Computed values

With SevenNet-0+D3(BJ) (machine-learned potential), we obtain for LiNa2BiCl6 (R3, rhombohedral) a VRH shear modulus G of 7.82 GPa, a VRH Young's modulus of 21.26 GPa, an elastic constant C11 of 38.57 GPa, an elastic constant C12 of 21.57 GPa, an elastic constant C13 of 20.51 GPa and an elastic constant C33 of 28.48 GPa.
Calculations on GeTe2 (Fdd2, orthorhombic) with PET-OMat-S+D3(BJ) (machine-learned potential) yield a min. optical phonon freq. at Γ (imag. as negative) of 15.60 1/cm.
Calculations on ordered Cd0.5Zn0.5GeSb2 (I-4, tetragonal) with HISS yield a conduction-band effective mass of 0.04 m₀.
With PBEsol, we obtain for NiAl (Pmmn, orthorhombic) an average DOS within approximately ±0.2 eV of the Fermi level of 0.492 states/eV per atom, a mean Fermi speed of 5.031 10⁵ m/s, a Drude ħω_p (rms average over x, y and z) of 5.607 eV and a direction-averaged ρλ of 9.108 10⁻¹⁶ Ω m².
Calculations on MnCoNiZn (F-43m, cubic) with PBEsol yield an average DOS within approximately ±0.2 eV of the Fermi level of 0.505 states/eV per atom, a mean Fermi speed of 2.174 10⁵ m/s, a spin polarization ratio near the Fermi energy of 65.74 %, a VRH shear modulus G of 83.25 GPa, a VRH Young's modulus of 218.8 GPa and an elastic constant C11 of 241.5 GPa.
With HSE06, we obtain for CoAuIn3 (P3m1, trigonal) an average DOS within approximately ±0.2 eV of the Fermi level of 0.265 states/eV per atom.
Calculations on Sr5CaAg4Li2 (C2/m) with HSE06 yield a calculated electronic band gap of 0.00 eV.
Calculations on Pb4STe3 (C2/m) (+0.75% uniaxial strain along [010]) with r2SCAN0 yield a calculated electronic band gap of 1.88 eV.
With PBEsol, we obtain for ordered GeS0.125Se0.75Te0.125 (Cmmm, orthorhombic) a compression modulus of 65 GPa.
With PBEsol+DMFT, we obtain for Ti4V2CN5 (P3m1, trigonal) a calculated electronic band gap of 0.00 eV.
With DD-PBE0, we obtain for ordered Cd0.625Hg0.125Zn0.25Te (P3m1, trigonal) a calculated E_g^dir of 1.025 eV.
Calculations on Zr2Sn (I4/mmm) with r2SCAN+rVV10 yield a mean atomic volume of 22.3 Å^3/atom.
With GFN1-xTB (tight binding), we obtain for In4N3P (P3m1) (remark: without LO-TO splitting) a highest-frequency Γ mode without LO–TO splitting of 423 1/cm.
Calculations on ordered AlP0.8As0.2 (R3m, rhombohedral) with LAK yield a calculated E_g^dir of 3.123 eV.
With HSE06, we obtain for PtCu2Al (I-4m2, tetragonal) a calculated electronic band gap of 0.00 eV.
Calculations on ordered AlAs0.8Sb0.2 (Imm2, orthorhombic) with MN15 yield a calculated E_g^dir of 2.827 eV.
Calculations on GeSi4C5 (R3m) with PET-OMat-S+D3(BJ) (machine-learned potential) yield a min. optical phonon freq. at Γ (imag. as negative) of 130.9 1/cm, an average κ_L at 300 K of 217.4 W m⁻¹ K⁻¹, a phonon thermal conductivity perpendicular to the c-axis at 300 K of 264.4 W m⁻¹ K⁻¹, a lattice thermal conductivity κ_L along c at 300 K of 123.3 W m⁻¹ K⁻¹ and a lattice thermal conductivity (κ_xx + κ_yy + κ_zz)/3 at 300 K with one isotope per element of 283.1 W m⁻¹ K⁻¹.
Calculations on Zn3Cd2In2S8 (F222, orthorhombic) with PBEsol+D3 yield a conduction-band effective mass of 0.16 m₀.
Calculations on Au5Cd (P-62m) with LDA yield a formation energy from the elements of -0.09 eV per atom.
Calculations on Cu3NCl2I (Pm, monoclinic) with HSE06 yield a magnetization M of 0.20 μB/atom.
Calculations on TiTaCu2 (Fm-3m) with PET-OMAD-S (machine-learned potential) (remark: without LO-TO splitting) yield a highest-frequency Γ mode without LO–TO splitting of 235 1/cm.
Calculations on NaLi2O9 (Imm2, orthorhombic) with PBEsol yield a mean atomic volume of 10.5 Å^3/atom.
Calculations on SrAgZn2Si2 (P-3m1) with HSE06 yield a min. optical phonon freq. at Γ (imag. as negative) of 68.70 1/cm.
With r²SCAN, we obtain for CaNiMnGe2 (I-4m2, tetragonal) a magnetization M of 0.69 μB/atom.